DFT results

## C2/m Ni3Sn4(100) on Pna21 ZnSiN2(120)
r2SCAN+rVV10 results
remark: this method failed a lab check: work of separation
interface separation energy: 1.78 J m⁻²

## RhInSbO₆ (space group P3̄1c, No. 163)
r²SCAN results
spin-wave stiffness: 281 meV Å²
exchange stiffness coefficient: 1.1 pJ/m

## FeFr₂Cl₆ (space group Fm3̄m, No. 225)
HSE06 results
largest magnitude of the magnetisation integrated over one Fe-centred atomic sphere: 3.86 μB

## Au₂Cu₄Ni (space group I4/mmm, No. 139)
r²SCAN results
EFG V_zz (Au): 19.4 ×10²¹ V/m²
EFG asymmetry parameter η at the Au site: 0.42
magnitude of e²qQ/h at the Au site: 257 MHz
highest-frequency Au NQR line: 132 MHz

## AlCrHf (space group Amm2, No. 38)
r2SCAN + SOC results
magnetocrystalline anisotropy K: 0.40 MJ/m³
MCA energy: 0.13 meV per magnetic atom
anisotropy field B_a: 3.8 T
magnetic hardness parameter √(K/(μ₀M_s²)): 2.65
upper limit of the energy product: 14 kJ/m³

## calcium metaborate-I, holes
HSE06 + SOC results
peak thermoelectric power factor per relaxation time at 300 K: 11 ×10¹⁰ W/(m K² s)
peak thermoelectric power factor per relaxation time at 600 K: 22 ×10¹⁰ W/(m K² s)
peak thermoelectric power factor per relaxation time at 900 K: 26 ×10¹⁰ W/(m K² s)

## Ga₇Ir₂Sc (space group I4/mmm, No. 139)
r²SCAN results
EFG V_zz (Ir): -7.12 ×10²¹ V/m²
EFG asymmetry parameter η at the Ir site: 0.00

## HfAgAu2 (space group Pmmn), 197Au Mössbauer spectrum
r²SCAN results
Au quadrupole splitting: 0.81 mm/s
EFG V_zz (Au): 7.64 ×10²¹ V/m²
EFG asymmetry parameter η at the Au site: 0.16

## Pnma LaRhO3(100) on F-43m GaN(110)
r2SCAN+rVV10 results
potential step due to the interface dipole: -1.01 eV

## SnAuAg₆ (space group P6̄m2, No. 187), 197Au Mössbauer spectrum
r²SCAN results
Au quadrupole splitting: -0.21 mm/s

## Eu3AuO6 (space group P-1), 197Au Mössbauer spectrum
r²SCAN results
Au quadrupole splitting: 1.70 mm/s
EFG V_zz (Au): 15.7 ×10²¹ V/m²
EFG asymmetry parameter η at the Au site: 0.31

## CuAu-type copper indium sulfide, copper-site vanadium
HSE06 results
remark: further charges may be stable
ε(2+/+) − E_v: 0.23 eV
E_c − ε(2+/+): 1.00 eV

## FeSn2 (space group C2/m)
r2SCAN + SOC results
magnetocrystalline anisotropy K: 0.64 MJ/m³
MCA energy: 0.26 meV per magnetic atom
anisotropy field B_a: 3.8 T
magnetic hardness parameter √(K/(μ₀M_s²)): 2.11
upper limit of the energy product: 36 kJ/m³

## PtSr₈Si₂O₁₄ (space group C2, No. 5), platinum vacancy defect
r2SCAN with HSE06 band edges results
remark: further charges may be stable
zero-phonon transition energy for hole capture by the q = -3 defect: 2.07 eV

## Sn₂Ag₃Si₃P₆ (space group I4̄3m, No. 217), phosphorus vacancy defect
HSE06 results
ε(0/-) − E_v: 0.02 eV
E_c − ε(0/-): 0.49 eV

## ordered In₀.₅Ga₀.₅N (space group Pmc2₁, No. 26), indium-site magnesium, in equilibrium with the host's decomposition products
r2SCAN with HSE06 band edges results
midgap formation energy: 1.07 eV

## Ga₂FeLa (space group Cmmm, No. 65)
r2SCAN + SOC results
orbital moment of Fe with magnetisation in the [1 0.58 0] direction: 0.054 μB
orbital moment of Fe with magnetisation in the [1 −0.10 0] direction: 0.053 μB

## Ba2ZnO3 (space group C2/c), Ba on Zn's site, in the growth that favours it most
r2SCAN with HSE06 band edges results
remark: further charges may be stable
midgap formation energy: 2.35 eV

## rhombohedral MgPSe₃(0001) on tetragonal Bi₂O₂Se(112)
r2SCAN+rVV10 with HSE06 band edges results
E_c(MgPSe₃) - E_c(Bi₂O₂Se): 0.67 eV

## Ag₂CuSr₈ (space group Cm, No. 8)
r²SCAN results
EFG V_zz (Cu): -1.68 ×10²¹ V/m²
EFG asymmetry parameter η at the Cu site: 0.41
magnitude of e²qQ/h at the Cu site: 8.95 MHz
highest-frequency Cu NQR line: 4.60 MHz
EFG V_zz (Ag): -5.56 ×10²¹ V/m²
EFG asymmetry parameter η at the Ag site: 0.45

## amorphous GeO2, interstitial C
HSE06 results
remark: this method failed its lab check; a learned potential made the glass; the carrier often lies away from the defect
site-to-site standard deviation of the ε(0/-1) transition level relative to the valence band maximum: 0.19 eV

## GaIr₂TiLa (space group I4̄m2, No. 119)
r²SCAN results
EFG V_zz (Ir): -29.8 ×10²¹ V/m²
EFG asymmetry parameter η at the Ir site: 0.78
magnitude of e²qQ/h at the Ir site: 589 MHz
highest-frequency Ir NQR line: 323 MHz

## Ti3CrIr2 (space group Cmmm), 193Ir Mössbauer spectrum
r²SCAN results
Ir quadrupole splitting: 2.19 mm/s
EFG V_zz (Ir): 14.2 ×10²¹ V/m²
EFG asymmetry parameter η at the Ir site: 0.08

## Fe₄Hf₅Sc (space group P4/mmm, No. 123)
r2SCAN + SOC results
magnetocrystalline anisotropy K: 1.40 MJ/m³
MCA energy: 0.50 meV per magnetic atom
anisotropy field B_a: 16 T
magnetic hardness parameter √(K/(μ₀M_s²)): 5.88
upper limit of the energy product: 10 kJ/m³